Crystal & Symmetry & System & Method & Remark & Result \\
\hline
Ag2CdSiTe4 & I-4 & - & hybrid DFT (HSE06) & - & theoretical band gap 1.44 eV \\
rhombohedral HgZnSeS & R3m, No. 160 & - & r²SCAN's bands fitted to HSE06's (with spin-orbit coupling) & - & band gap of the bands used, in HSE06 with spin-orbit coupling 1.14 eV \\
Zn3V2O8 & Cmce & - & r²SCAN0 & - & electronic permittivity 4.00; lowest optical vibration at Γ 101 cm⁻¹; highest vibration at Γ, with the longitudinal shift 983 cm⁻¹ \\
tetragonal SnSiO$_{4}$ & I$\bar{4}$, No. 82 & - & DFT (r2SCAN) & - & volume 17.8 Å³ per atom \\
Ca2Fe2N3 & C2/m & - & Boltzmann equation in r²SCAN & - & share of the lattice thermal conductivity that is tunnelling between modes at 300 K by the Boltzmann equation in r2SCAN 3.35 % \\
Er4Si3 & I-43d & - & hybrid DFT (HSE06) & - & formation energy -0.82 eV per atom \\
tetragonal BaPd$_{2}$Sb$_{2}$ & P4/nmm, No. 129 & (1 1 1)-oriented surface & DFT (r2SCAN) & - & work function 3.76 eV \\
hexagonal PrMgGa & P$\bar{6}$2m, No. 189 & - & DFT (PBEsol) & - & bulk modulus 58 GPa \\
orthorhombic TbOsB$_{2}$ & Pnma, No. 62 & - & DFT (r2SCAN) & 4f levels left out & theoretical band gap 0.00 eV \\
orthorhombic Er$_{3}$GaS$_{6}$ & Cmc2$_{1}$, No. 36 & (1 3 1)-oriented surface & r²SCAN+rVV10 & - & surface energy 0.86 J/m² \\
monoclinic Ag$_{2}$In$_{2}$SiSe$_{6}$ & Cc, No. 9 & - & strained cells' stresses (r²SCAN+rVV10) & - & longitudinal modulus, as AMSET was given it 59 GPa \\
orthorhombic ScNiGe & Pnma, No. 62 & - & r²SCAN with the coupling to phonons & - & Sommerfeld coefficient γ in r2SCAN, with any correction for spin-orbit coupling 4.27 mJ/(mol K²) \\
tetragonal BaPdSi$_{3}$ & I4mm, No. 107 & - & DFT (PBEsol) & - & volume 19.3 Å³ per atom \\
monoclinic Ti$_{2}$Si$_{2}$O$_{7}$ & C2/m, No. 12 & - & r²SCAN with the gap of HSE06, with independent particles & - & highest principal long-wave refractive index 1.87; energy of the single oscillator that stands for its dispersion 9.3 eV \\
tetragonal MnCo$_{5}$Al$_{4}$ & P4/mmm, No. 123 & - & DFT (r2SCAN) & - & density 6.67 g/cm³; energy above competing phases 16 meV/atom; cohesive energy 4.57 eV/atom; states at Fermi level 0.26 per eV per atom \\
rhombohedral NaSmTe$_{2}$ & R$\bar{3}$m, No. 166 & temperature: 300 & DFT (r2SCAN) & - & lattice thermal conductivity in its best direction at 300 K by the Boltzmann equation in r2SCAN 2.35 W/(m K); mean lattice thermal conductivity with one isotope of each element at 300 K by the Boltzmann equation in r2SCAN 1.93 W/(m K); share of the heat-carrying phonons' scattering that is by four-phonon collisions at 300 K by the Boltzmann equation in r2SCAN 15.0 %; free path beyond which half of the heat is carried at 300 K by the Boltzmann equation in r2SCAN 15.2 nm; lattice thermal conductivity along a at 300 K by the Boltzmann equation in r2SCAN 2.35 W/(m K); lattice thermal conductivity along b at 300 K by the Boltzmann equation in r2SCAN 2.35 W/(m K) \\